Q: What does EAM (force field) give for CuAl6(001) surface [I4/mmm] (13.4 Å film)?
A: The specific surface energy is 1.0 J/m2.

Q: What does r2SCAN give for ScPtAgZn(110) surface [F-43m] (9.0 Å film) (remark: doubtful)?
A: The average DOS within approximately ±0.2 eV of the Fermi level is 0.446 states/eV per atom.

Q: What does r²SCAN+SOC give for Si substituting for B (site 3 of 3) in AlB6N7 [C2] (1 in 24) (remark: doubtful: it includes the strain energy of another functional's geometry)?
A: The substitutional energy is 4.0 eV.

Q: What does r2SCAN give for TiVMoCo(110) surface [P4mm] (4.3 Å film)?
A: The mean nearest-neighbor separation is 2.316 Å, the separation of the film's two opposite outermost atomic planes is 2.151 Å and the minimum interatomic distance is 2.258 Å.

Task: estimate the PBEsol result for La2AuZnSi2(11-20) surface [P-6m2] (6.4 Å film).
Answer: work function Φ 3.8 eV

Task: estimate the r²SCAN+rVV10 result for Ga4P3As [Cmc2_1].
Answer: theoretical width of the largest electronic gap close to EF 1.481 eV and theoretical energy gap between occupied and unoccupied states 1.481 eV
In the lab, GaP0.75As0.25 (alloy, F-43m) shows a band gap of 2.12 eV (300 K, indirect, single-crystal epitaxial film, optical measurement).

Task: estimate the r²SCAN+rVV10 result for Mg3Pd4Al2(0001) surface [P-3m1] (8.4 Å film).
Answer: theoretical energy band gap 0.0 eV

Q: What does HSE06 give for RhPt2 [I4_1/amd] (remark: doubtful: it includes the strain energy of another functional's geometry)?
A: The enthalpy of formation is 0.0 eV/atom.

Q: What does PBEsol give for IrNi(001) surface [I4_1/amd] (7.5 Å film)?
A: The average DOS within approximately ±0.2 eV of the Fermi level is 1.686 states/eV per atom.

Q: What does HSE06 give for the (11-20) surface of RbAlPH [P63mc] (9.9 Å film)?
A: The E_vac − E_CBM is 1.5 eV.

Task: estimate the PBEsol result for FeCr2S4(001) surface [C2/m] (10.2 Å film).
Answer: theoretical energy band gap 0.0 eV

Task: estimate the r²SCAN+D3(BJ) result for a freestanding sheet of 1T-TiSSe [P3m1] (1 layer).
Answer: theoretical energy band gap 0.0 eV